Relaxed structures from a DFT study of the gas-phase ligand exchange Ti(CH3)2Cp2 + AlH3 → TiH(CH3)2Cp + AlH2Cp

They can include metastable forms and fragments. Learned potentials proposed many of the starting structures.

A free molecule (7 C, 12 H and 1 Ti atoms, singlet), relaxed in ωB97X-D3(BJ):
20
pbc="F F F"
Ti -0.235 -0.323 0.49
C -1.446 -1.643 -0.54
H -0.924 -2.123 -1.386
H -2.406 -1.237 -0.896
H -1.653 -2.421 0.223
C 1.426 -1.464 0.952
H 0.998 -2.255 1.601
H 2.225 -0.949 1.507
H 1.862 -1.95 0.062
C -0.392 2.034 0.521
H -0.856 2.547 1.36
C 0.979 1.691 0.403
H 1.748 1.869 1.154
C 1.165 1.019 -0.829
H 2.104 0.608 -1.197
C -0.095 0.943 -1.478
H -0.297 0.464 -2.436
C -1.053 1.569 -0.645
H -2.123 1.635 -0.841
H -1.025 -0.014 1.974

The reactants' complex (1 Al, 12 C, 19 H and 1 Ti atoms, singlet), relaxed in ωB97X-D3(BJ):
33
pbc="F F F"
Ti -0.208 0.032 0.232
C -0.248 0.748 2.307
H 0.05 1.807 2.368
H 0.44 0.164 2.938
H -1.253 0.663 2.748
C 1.974 0.498 0.07
H 2.401 1.466 -0.233
H 2.797 -0.179 0.341
H 1.518 0.732 1.058
C -0.32 1.653 -1.504
H 0.514 1.799 -2.191
C -0.509 2.328 -0.277
H 0.163 3.069 0.155
C -1.717 1.865 0.3
H -2.151 2.204 1.238
C -2.252 0.875 -0.552
H -3.186 0.34 -0.396
C -1.38 0.736 -1.668
H -1.502 0.06 -2.511
C -1.601 -1.851 0.385
H -2.683 -1.769 0.309
C -0.853 -1.814 1.581
H -1.253 -1.671 2.582
C 0.513 -1.987 1.245
H 1.35 -1.969 1.942
C 0.602 -2.17 -0.154
H 1.518 -2.342 -0.718
C -0.698 -2.061 -0.694
H -0.948 -2.143 -1.749
Al 2.156 -0.19 -2.006
H 3.267 -1.328 -1.775
H 0.834 -0.754 -2.71
H 2.664 1.188 -2.659

An intermediate (1 Al, 12 C, 19 H and 1 Ti atoms, singlet), relaxed in ωB97X-D3(BJ):
33
pbc="F F F"
Ti 0.027 0.676 0.052
C -1.473 1.998 -0.647
H -2.441 1.643 -0.254
H -1.316 3.023 -0.28
H -1.538 2.035 -1.748
C -0.419 1.414 1.96
H 0.287 1.103 2.746
H -1.401 0.95 2.171
H -0.531 2.508 1.982
C 1.545 1.079 -1.686
H 1.242 0.887 -2.716
C 1.348 2.291 -0.975
H 0.896 3.197 -1.371
C 1.846 2.108 0.341
H 1.836 2.848 1.139
C 2.351 0.789 0.436
H 2.764 0.32 1.329
C 2.172 0.156 -0.815
H 2.434 -0.877 -1.037
C -0.718 -3.003 -0.331
H -0.402 -4.05 -0.271
C -1.934 -2.461 0.227
H -2.538 -2.937 1
C -2.163 -1.219 -0.348
H -2.998 -0.555 -0.122
C -1.106 -0.955 -1.291
H -1.107 -0.169 -2.05
C -0.237 -2.065 -1.294
H 0.626 -2.211 -1.945
Al 0.583 -2.31 1.213
H 2.103 -2.544 0.779
H 0.157 -0.738 1.205
H 0.107 -2.931 2.599
